Computed values

TiCu4 in I4/m, +4.5% biaxial strain in the (001) plane / EAM (force field) / strain energy per atom 2.341 meV atom⁻¹ / average in-plane stress (tensile positive) -0.136 GPa
VNi7 in Fm-3m, +3% biaxial strain in the (001) plane / PET-OMat-S (machine-learned potential) / strain energy per atom 12.75 meV atom⁻¹ / average in-plane stress (tensile positive) 5.791 GPa
TaP (tantalum phosphide) in No. 109, +1.6% strain applied along the [110] axis / HISS+SOC / strain energy per atom 5.313 meV atom⁻¹ / longitudinal stress in uniaxial tension (+) or compression (−) 6.816 GPa
C5H4N2Se2 in No. 11, under biaxial strain of -1% in the (010) plane / rVV10 / strain energy per atom 0.494 meV atom⁻¹ / average in-plane stress (tensile positive) -0.676 GPa
Fe6TiGe4Si2 in No. 191, -1.5% strain applied along the [1-100] axis / r2SCAN (remark: doubtful: this method may have relaxed the cell to another structure than the given one) / strain energy per atom 2.022 meV atom⁻¹ / longitudinal stress in uniaxial tension (+) or compression (−) -3.333 GPa
NbP2 in C2/m, +3% biaxial strain in the (001) plane / PET-MAD-S 1.6+D3(BJ) (machine-learned potential) / strain energy per atom 21.31 meV atom⁻¹ / average in-plane stress (tensile positive) 6.650 GPa
AcCd2BiO6 in R3, -3.6% biaxial strain in the (0001) plane, other dimensions held / r2SCAN / strain energy per atom 43.99 meV atom⁻¹ / average in-plane stress (tensile positive) -13.38 GPa
CoPdNi3 in Imm2, +2.4% uniaxial strain along [001], other dimensions held / MACE-MPA-0 (machine-learned potential) / strain energy per atom 6.015 meV atom⁻¹ / longitudinal stress in uniaxial tension (+) or compression (−) 6.420 GPa
SiGe3 in No. 156, under biaxial strain of +1.5% in the (0001) plane / Tersoff (force field) / strain energy per atom 5.767 meV atom⁻¹ / average in-plane stress (tensile positive) 2.743 GPa
NiFe7 in No. 65, under biaxial strain of +1.2% in the (001) plane / PET-OMat-S (machine-learned potential) / strain energy per atom 2.764 meV atom⁻¹ / average in-plane stress (tensile positive) 3.162 GPa
Sb4Te3 in No. 166, -1.2% strain applied along the [0001] axis / SCAN+rVV10 / strain energy per atom 0.445 meV atom⁻¹ / longitudinal stress in uniaxial tension (+) or compression (−) -0.424 GPa
CaBa4Te5 in No. 166, under biaxial strain of +3% in the (0001) plane / PBEsol / strain energy per atom 9.943 meV atom⁻¹ / average in-plane stress (tensile positive) 1.328 GPa
Al2CuInO4 in No. 187, uniaxially strained by -2.25% along [11-20], zero transverse strain / PET-MAD-S 1.6 (machine-learned potential) / strain energy per atom 5.581 meV atom⁻¹ / longitudinal stress in uniaxial tension (+) or compression (−) -7.605 GPa
Ta2Mo9 in C2/m, +1.5% shear strain between [001] and [010] / EAM (force field) / strain energy per atom 1.218 meV atom⁻¹ / shearing stress (τ) 1.630 GPa
K2SI3Br3 in Fmm2, +2.4% biaxial strain in the (001) plane, other dimensions held / r2SCAN / strain energy per atom 3.241 meV atom⁻¹ / average in-plane stress (tensile positive) 0.614 GPa
ZnAg4Sc5 in No. 123, -4.5% strain applied along the [110] axis / HSE06 (remark: doubtful) / strain energy per atom 11.87 meV atom⁻¹
Ta2NaKO6 in No. 38, under biaxial strain of +1.5% in the (100) plane / SevenNet-0 (machine-learned potential) / strain energy per atom 4.421 meV atom⁻¹ / average in-plane stress (tensile positive) 3.509 GPa
Sn2CoFeLa6 in No. 107, -3% strain applied along the [100] axis / SevenNet-l3i5 (machine-learned potential) (remark: doubtful) / strain energy per atom 3.143 meV atom⁻¹ / longitudinal stress in uniaxial tension (+) or compression (−) -1.112 GPa
RuKO3 in No. 148, under biaxial strain of +4.5% in the (0001) plane / PBEsol / strain energy per atom 48.98 meV atom⁻¹ / average in-plane stress (tensile positive) 12.12 GPa
KMnVF6 in P312, -2% biaxial strain in the (0001) plane / CHGNet 0.3.0 (machine-learned potential) / strain energy per atom 2.110 meV atom⁻¹ / average in-plane stress (tensile positive) -0.979 GPa
NiCo4Fe5 in No. 83, [100], [001] shear strain component = +3% / MACE-MPA-0 (machine-learned potential) / strain energy per atom 4.611 meV atom⁻¹ / shearing stress (τ) 4.217 GPa
Pt2SnO6 in No. 12, [001], [010] shear strain component = +3% / SevenNet-l3i5+D3(BJ) (machine-learned potential) / strain energy per atom 1.470 meV atom⁻¹ / shearing stress (τ) 1.235 GPa
RuLa2LiO6 in No. 14, uniaxially strained by +2% along [100], zero transverse strain / PET-OMat-S+D3(BJ) (machine-learned potential) / strain energy per atom 2.867 meV atom⁻¹ / longitudinal stress in uniaxial tension (+) or compression (−) 3.688 GPa
CoNb2 in No. 164, under biaxial strain of -3% in the (0001) plane / WC / strain energy per atom 24.24 meV atom⁻¹ / average in-plane stress (tensile positive) -8.692 GPa
CuNiPdY3Si3 in No. 174, under biaxial strain of +2.4% in the (0001) plane / CHGNet 0.3.0 (machine-learned potential) / strain energy per atom 3.783 meV atom⁻¹ / average in-plane stress (tensile positive) 1.254 GPa
Cr3Al2B2 in Cmmm, +1% biaxial strain in the (001) plane / PET-OMat-S (machine-learned potential) (remark: not the ground state) / strain energy per atom 2.489 meV atom⁻¹ / average in-plane stress (tensile positive) 3.573 GPa
Sn3Zn6In2Sr4Ge5 in No. 42, under biaxial strain of -0.75% in the (001) plane / PET-OMat-S (machine-learned potential) / strain energy per atom 0.570 meV atom⁻¹ / average in-plane stress (tensile positive) -0.497 GPa
Ni7W in No. 225, +1.6% strain applied along the [111] axis / SevenNet-l3i5 (machine-learned potential) / strain energy per atom 2.883 meV atom⁻¹ / longitudinal stress in uniaxial tension (+) or compression (−) 5.110 GPa
Hg3SSe2 in P3m1, +1% uniaxial strain along [0001] / Stillinger-Weber (force field) / strain energy per atom 0.543 meV atom⁻¹ / longitudinal stress in uniaxial tension (+) or compression (−) 0.645 GPa
tetragonal indium monotelluride, under biaxial strain of -1.6% in the (100) plane / BEEF-vdW / strain energy per atom 2.310 meV atom⁻¹ / average in-plane stress (tensile positive) -0.664 GPa
InAl3Zn4La4 in No. 6, uniaxially strained by -2.25% along [100], zero transverse strain / CHGNet 0.3.0 (machine-learned potential) / strain energy per atom 1.920 meV atom⁻¹ / longitudinal stress in uniaxial tension (+) or compression (−) -1.164 GPa
ZrHfSi4C6 in No. 8, under biaxial strain of +1% in the (001) plane / SevenNet-l3i5 (machine-learned potential) / strain energy per atom 2.529 meV atom⁻¹ / average in-plane stress (tensile positive) 3.334 GPa